Simulation summary

La8Sc3Al4HfO24 [P4/m, no. 83] by r2SCAN => theoretical band gap 0.00 eV
Ni6Si2B [P-62m, no. 189] by r2SCAN => theoretical band gap 0.00 eV
Ca2Sn (dicalcium stannide) [P4/n, no. 85] by HSE06 => theoretical band gap 0.74 eV; vs experiment: Ca2Sn (Pnma): band gap 0.9 eV (298 K)
ZrAl [P63/mmc] by r2SCAN => theoretical band gap 0.00 eV; vs experiment: ZrAl (Cmcm): band gap 0 eV (metallic, no gap)